Calculated properties

Within detailed balance with unit sticking on RPBE//rev-vdW-DF2, SiH3N(CH3)2 adsorbed on Si/Ti-terminated Ti5Si3(0001) (remark: the same calculation in rev-vdW-DF2 missed its lab check on binding energies; the program warned about an electronic state) is found to have a log10 of the desorption rate constant in s⁻¹ (200 °C) of 0.5, a log10 of the desorption rate constant in s⁻¹ (300 °C) of 3.8 and a log10 of the desorption rate constant in s⁻¹ (400 °C) of 6.0.
O_i in a-In-Ga-O (In:Ga = 1:1) (site hosting a peroxide anion at net defect charge 0, cation–O distances 1.91 Å (Ga) and 2.38 Å (In) for one atom, 2.12 and 2.13 Å (both In) for the other, electron chemical potential at the CBM, ½O$_{2}$ reference state) was studied in hybrid DFT (HSE06) (remark: a learned potential made the glass; not checked against measurements, and a related check on crystals missed; a single hole may be bound too weakly; one site in one model), where its formation energy (charge -1) equals 0.71 eV.
Ge:Mn (Fd-3m, [Mn] = 6.8×10²⁰ cm⁻³, 1.56% of Ge sites) (periodically doped with neutral impurities, r2SCAN cell parameters from before doping, excluding SOC, CB edge read at the L point) was studied in TASK on r2SCAN geometries (remark: not checked against measurements; its carriers are neither clearly free nor bound; the valence band edge is ill-defined), where its mean energy of the lowest minority-spin Mn d level in the conduction band (above the valence band edge) equals 1.88 eV, its bottom of the lowest minority-spin Mn d level in the conduction band (above the valence band edge) equals 1.32 eV, its top of the lowest minority-spin Mn d level in the conduction band (above the valence band edge) equals 2.61 eV, its filling of the lowest minority-spin Mn d level in the conduction band equals 0.0 % and its share on Mn of the lowest minority-spin Mn d level in the conduction band equals 35 %.
Within harmonic transition-state theory on RPBE//rev-vdW-DF2, the reaction HI* → H* + I* on Ir(111) precovered with 2.5 Me-amd per nm² (1.61 nm² cell, Me-amd: N,N'-dimethylacetamidinate) (remark: the saddle is mainly another motion than the bond's breaking) is found to have a log10 of the forward rate constant in s⁻¹ (200 °C) of 10.6, a log10 of the forward rate constant in s⁻¹ (300 °C) of 11.0, a log10 of the forward rate constant in s⁻¹ (400 °C) of 11.3 and a log10 of the backward rate constant in s⁻¹ (300 °C, per site at unit coverages) of -0.1.
the gas-phase reaction between Al(CH$_{3}$)$_{2}$Cl and atomic F yielding Al(CH$_{2}$)(CH$_{3}$)Cl and HF by abstraction was studied in transition-state theory with Eckart tunneling on ωB97M-V//ωB97X-D3(BJ) (remark: in ωB97M-V at 300 °C it's limited by collisions, so only an upper bound; overstated, as the saddle lies below the reactants; the pair may be trapped as a complex), where its log10 of the rate constant in cm³ molecule⁻¹ s⁻¹ (100 °C, high-pressure limit) equals -9.3, its log10 of the rate constant in cm³ molecule⁻¹ s⁻¹ (200 °C, high-pressure limit) equals -9.2, its log10 of the rate constant in cm³ molecule⁻¹ s⁻¹ (300 °C, high-pressure limit) equals -9.2 and its log10 of the rate constant in cm³ molecule⁻¹ s⁻¹ (400 °C, high-pressure limit) equals -9.1.
Within r2SCAN with half a core hole, an O atom (neighbours Zn at 2.01 Å (which has 5 O), In at 2.13 Å (5 O), In at 2.15 Å (6 O), In at 2.55 Å (5 O)) in amorphous multicomponent oxide with In, Ga and Zn cations in a mole ratio of 5:1:6 (pristine, quenched model 6, 1 eV broadening, energies calibrated against the measured ZnO peak) (remark: not checked against measurements; a learned potential made the glass) is found to have a peak cross-section of the O K-edge absorption (1st of 3 peaks) of 1.25 Mb, a peak cross-section of the O K-edge absorption (2nd of 3 peaks) of 1.02 Mb and a peak cross-section of the O K-edge absorption (3rd of 3 peaks) of 0.87 Mb.
An N atom (bonded to 6 Ti at 2.05 to 2.20 Å; bonded to the added Ti; in the electrode's outer plane) at Ti on Hf's site (2.1 Å into the amorphous HfO2 from the electrode's outer plane) in a stack of amorphous HfO2 between TiN(001) electrodes was studied in LAK ΔSCF on r2SCAN geometries (remark: atoms' shifts narrowly missed their lab check; one small model of the interface; the stack has a lower, rebuilt form), where its core-level N 1s binding-energy shift (relative to the same atom without the defect) equals 0.12 eV.
Within RPBE//rev-vdW-DF2, the reaction Hf(CpH)(NH2)CpCl* → Hf(CpH)(NH2)(Cp)* + Cl* on Hf/N-terminated HfN(100) is found to have an activation barrier from the adsorbed reactant of 0.26 eV.
A Ga atom (bonded to 4 O; 2.03 Å from the defect) at an O vacancy (charge +2; the missing O was bonded to 2 Ga and 1 Zn; nearest metals Ga at 1.9 Å, Ga at 2.0 Å, Zn at 2.0 Å, Zn at 3.2 Å and Ga at 3.3 Å) in a-GaZnO (Ga:Zn = 2:1) was studied in DFT (r2SCAN) (remark: not checked against measurements; a learned potential made the glass; includes a lasting rearrangement of the glass; without the cell's charged background, about 0.2 eV higher per unit of positive charge; with the core hole its sign may differ), where its initial-state Ga 1s binding-energy shift (relative to its element's mean in the defect-free film) equals -0.02 eV and its initial-state Ga 1s binding-energy shift (relative to the same atom without the defect) equals 0.09 eV.
The reaction I* + H* → HI(g) (recombinative desorption) at the two atoms of one dimer (Si-I and Si-H) on otherwise Cl-covered Si(001)-2×1 (2.36 nm² cell) was studied in HSE06-D3(BJ)//r2SCAN+rVV10 (remark: its k-points omit Γ, so the gap may be too wide), where its theoretical gap of the thin slab with its surface states (before the step) equals 2.29 eV, its highest occupied level of the slab (before the step, relative to vacuum) equals -6.62 eV, its lowest unoccupied level of the slab (before the step, relative to vacuum) equals -4.33 eV, its theoretical gap of the thin slab with its surface states (after the step, with any gaseous product gone) equals 1.55 eV, its highest occupied level of the slab (after the step, with any gaseous product gone, relative to vacuum) equals -6.30 eV and its lowest unoccupied level of the slab (after the step, with any gaseous product gone, relative to vacuum) equals -4.75 eV.
Within LAK on r2SCAN geometries, a Ga atom (bonded to 4 O; 3.04 Å from the defect) at an O vacancy holding one H (charge -1; as H on metal; the missing O was bonded to 1 Ga and 2 Zn; nearest metals Zn at 1.6 Å, Ga at 1.7 Å, Zn at 2.1 Å, Zn at 3.2 Å and Ga at 3.3 Å) in amorphous multicomponent oxide with In, Ga and Zn cations in a mole ratio of 1:1:2 (remark: such values missed their lab check; a learned potential made the glass; it may ionize in a larger cell; metals trap two of the electrons, and in HSE06 such forms are almost never as stable as charge +1) is found to have a quadrupole coupling C_Q of ⁷¹Ga of -16.0 MHz.
the reaction Rh(acac)3* → Rh(CH$_{3}$C(O)CHC(CH$_{2}$)O)(acac)2* + H* on Rh(211) predosed with 1.1 acac per nm² (1.78 nm² cell, acac: acetylacetonate) was studied in rev-vdW-DF2 (remark: the barrier may be too high, as the path starts above the reactants' lowest state), where its C-H distance in the transition state (breaking bond) equals 1.44 Å, its magnitude of the transition state's imaginary frequency (rigid slab) equals 657 cm-1, its net Bader charge on the adsorbate in the transition state equals -0.46 e and its zero-point correction to the forward barrier equals -0.17 eV.
The point defect Ta$_\text{Al}$ in alpha-aluminum oxide in R$\bar{3}$c (charge 0, spin 1, about C3 symmetry, nucleus: Al with 6 O at 1.84 to 2.00 Å, 3.5 Å from the atom with the most spin, mean of 3 alike) was studied in PBEsol on HSE06 geometries, where its quadrupole coupling eQVzz/h of ²⁷Al equals -4.86 MHz and its net spin on the atom (in its Voronoi cell) equals 0.005 electrons.
Ge on In's site next to N on O's site in bixbyite In2O3 in Ia-3 (charge +3, C1 symmetry, local vibrational mode: the 2nd highest of 2, mainly a stretch of Ge-N) was studied in RPBE at r2SCAN's lattice (remark: its lab check passed, but had no case like this), where its harmonic wavenumber equals 671 cm-1.
The point defect Rh$_\text{Mg}$ in MgO (magnesium oxide) (charge +2, spin 1/2, about D4h symmetry, nucleus: Rh with 6 O at 1.99 to 2.04 Å, part of the defect and with the most spin) was studied in r2SCAN on HSE06 geometries, where its net spin on the atom (in its Voronoi cell) equals 0.659 electrons.
The point defect Ta$_\text{i}$ in β-silicon nitride (total spin moment of 3 μB in the +2 charge state and 2 μB in the +1 charge state) was studied in HISS (remark: such values missed their lab check), where its relaxation energy (charge +2, from the geometry of charge +1) equals 0.67 eV, its Huang Rhys factor (charge +2, from the geometry of charge +1) equals 8.5, its effective phonon energy (charge +2, along the +2/+1 configuration coordinate) equals 67 meV, its relaxation energy (charge +1, from the geometry of charge +2) equals 0.61 eV, its Huang Rhys factor (charge +1, from the geometry of charge +2) equals 8.0 and its effective phonon energy (charge +1, along the +2/+1 configuration coordinate) equals 63 meV.
Within RPBE on rescaled r2SCAN geometries, a freestanding [110]-oriented nanowire, 1.58 nm in diameter, of NbP (niobium phosphide) in I4$_{1}$md (wire stoichiometry Nb$_{29}$P$_{29}$, 58 atoms in the 1D unit cell, temperature 300 K, axial current flow) (remark: not checked against measurements; partly reconstructed from the ideal cut; functionals differ widely on its moments) is found to have a ballistic conductance of 5.20 G₀, a ballistic conductance per cross-sectional area of 0.203 ×10¹⁵ S/m², a ratio to the bulk's ballistic conductance per area of 2.96, a ratio to the bulk's conductivity (at the same constant relaxation time) of 0.986 and a share of the ballistic conductance in the majority spin channel of 59 %.
Within DFT (r2SCAN), B on Be's site next to F on O's site in wurtzite BeO in P63mc (charge -2) is found to have a Bader charge of Be (one atom 1.4 Å from the defect's centre) of 1.68 e, a Bader charge of Be (one atom 1.5 Å from the defect's centre) of 1.72 e, a Bader charge of Be (one atom 2.2 Å from the defect's centre) of 1.72 e, a Bader charge of Be (one atom 2.3 Å from the defect's centre) of 1.67 e, a Bader charge of Be (one atom 2.5 Å from the defect's centre) of 1.72 e and a Bader charge of O (one atom 2.5 Å from the defect's centre) of -1.72 e.
In–As bond oxidation in In(OH)$_{2}$(H$_{2}$O)-AsH$_{2}$ (InAs cluster model) by aqueous H$_{2}$O$_{2}$ (multistep oxidation pathway, [etchant] = 1 M, without additional explicit water) was studied in ωB97M-V/SMD//B3LYP-D4 (remark: this method missed its lab check; includes the metal's uptake of water; the metal may hold too few waters), where its electronic energy of the reactant complex relative to the separated reactants equals -54.1 kJ/mol, its electronic energy of the first intermediate relative to the separated reactants (with the bond whole and no new group other than water on the metal after the oxidant has split) equals -275.1 kJ/mol, its electronic energy of the second transition state relative to the separated reactants (2 H transfers) equals -261.9 kJ/mol, its electronic energy of the second intermediate relative to the separated reactants (with the bond whole and no new group other than water on the metal after the oxidant has split) equals -299.0 kJ/mol, its electronic energy of the third transition state relative to the separated reactants (In-O forms) equals -285.0 kJ/mol and its electronic energy of the third intermediate relative to the separated reactants (with the bond whole and a new group other than water on the metal after the oxidant has split) equals -298.6 kJ/mol.
Within PW6B95-D3(BJ)//ωB97X-D3(BJ), gas-phase ligand exchange between SiCl$_{2}$(CH$_{3}$)$_{2}$ and Al(CH$_{3}$)$_{3}$ to form SiCl(CH$_{3}$)$_{3}$ and Al(CH$_{3}$)$_{2}$Cl (remark: not checked against measurements) is found to have an activation enthalpy at 298 K (from separated reactants, singlet path) of 76.3 kJ/mol.
Within PBE0-D3(BJ) on r2SCAN+rVV10 geometries, the reaction Ge-Ge + HCl → Ge-Cl + H-Ge of one molecule with one Ge-Ge bond in amorphous GeSe (at one 2.5 Å bond picked as typical, with the attacked Ge bonded to 3 Se and 1 Ge, and the leaving Ge to 4 Ge at angles of 82°, 107° and 112° to the bond) (remark: barely checked against measurements; a learned potential made the glass; other bonds change too; probably about 0.2 eV too low, to judge by coupled cluster on molecules) is found to have a transition-state energy (relative to the free gas and the empty glass) of 1.69 eV and an activation barrier (from the molecule's lowest state beside the bond) of 1.21 eV.
Within B3LYP-D4/C-PCM, the second intermediate in the aqueous cleavage of the Si-Si bond of SiHF-Si on an edge of a ten-atom cage cut from silicon and capped with H, as on a (100) face (a cluster model of silicon) by NH2O⁻ (3 further explicit waters, etchant at 1 mol/L, associative path; at this point: adduct) is found to have a Si-Si distance (bond to the leaving group) of 2.563 Å.
An O atom (bonded to 2 Si at 1.61 to 1.65 Å with an angle of 145°; 4.0 Å from the defect's centre; 0.4 Å into the amorphous SiO2 from the interface) at interstitial O (charge 0; 2.0 Å into the Si from the interface) in a stack of SiO$_{2}$/Si(110) interface was studied in PBEsol ΔSCF on HSE06 geometries (remark: atoms' shifts narrowly missed their lab check; one small model of the interface), where its core-level O 1s binding-energy shift (relative to the mean line inside the amorphous SiO2 without the defect) equals -0.92 eV, its initial-state part of the O 1s shift (relative to the mean line inside the amorphous SiO2 without the defect) equals 0.07 eV and its final-state (screening) part of the O 1s shift (relative to the mean line inside the amorphous SiO2 without the defect) equals -0.99 eV.
Within r2SCAN ΔSCF on HSE06 geometries, an O atom (bonded to 1 Zn at 1.95 Å, 1 Ga at 1.97 Å and 1 In at 2.21 Å; 2.9 Å from the defect's centre; 5.4 Å into the amorphous InGaZnO4 from the interface) at interstitial O (charge -2; 6.4 Å into the amorphous InGaZnO4 from the interface) in a stack of a-Al$_{2}$O$_{3}$/a-InGaZnO$_{4}$ stack (remark: atoms' shifts narrowly missed their lab check; one small model of the interface; includes a wider rearrangement of the stack) is found to have a core-level O 1s binding-energy shift (relative to the same atom without the defect) of -0.83 eV.